Within HSE06 ΔSCF on r2SCAN+rVV10 geometries, an F atom (bonded to C, and to Zr of the surface) of intact adsorbed octafluorocyclobutane on hydroxylated monoclinic ZrO2(-111), with 4.5 bridging OH per nm² (coverage 0.75 per nm²) (remark: not checked against measurements) is found to have a F 1s binding energy minus that of F bonded to C in gaseous C4F8 of -0.77 eV.
An F atom (bonded to Si of the surface; F-surface Si 1.62 Å) of reacted XeF2 (split into Xe (with no bond to the surface) and 2 × F (on Si)) on bare Si0.5Ge0.5(100) slab with surface dimers buckled in a p(2 × 2) pattern (surface concentration Γ = 0.82 nm⁻²) was studied in PBEsol ΔSCF on r2SCAN+rVV10 geometries (remark: not checked against measurements; one random arrangement of the alloy; other products may be lower), where its F 1s binding energy minus that of F bonded to Xe in gaseous XeF2 equals -1.46 eV.